DFT results

According to r²SCAN+rVV10, C18H17IO3 (P21) has a volume of 9.8 Å³ per atom.
At the r²SCAN+rVV10 level, Rb2LiLuBr6 (Fm-3m) shows a volume of 31.2 Å³ per atom.